First-principles data

MACE-MPA-0+D3(BJ) (machine-learned potential) run on SnSiO4(010) (Pc, No. 7), d_slab = 16.0 Å finished: surface formation energy = 0.80 J m-2
DFT-PBEsol run on TaWN2 (P3m1), (11-20) surface, 9.1 Å film (remark: doubtful: the cells may differ in a second way, such as a distortion that only some of them made, so their differences needn't come from the stated change) finished: surface formation energy = 1.35 J m-2
DFT-r2SCAN run on Rb2ClI(110) (P4/mmm, No. 123), d_slab = 8.8 Å finished: surface formation energy = 0.15 J m-2
DFT-PBE run on LiBGeO4(100) (I-4, No. 82), d_slab = 4.6 Å finished: surface formation energy = 0.63 J m-2
DFT-r2SCAN run on Ni2GeSi (P21), (100) surface, 9.2 Å film finished: surface formation energy = 0.58 J m-2
DFT-PBEsol run on W2Mo (P-3m1), (10-10) surface, 3.9 Å film finished: surface formation energy = 3.67 J m-2
PET-OMAD-S (machine-learned potential) run on AuYS2(11-20) (P3m1, No. 156), d_slab = 6.6 Å (remark: doubtful: the cells may differ in a second way, such as a distortion that only some of them made, so their differences needn't come from the stated change) finished: surface formation energy = 0.33 J m-2
PET-MAD-S 1.6 (machine-learned potential) run on AgGaNBr(11-20) (R3m, No. 160), d_slab = 10.0 Å finished: surface formation energy = 0.28 J m-2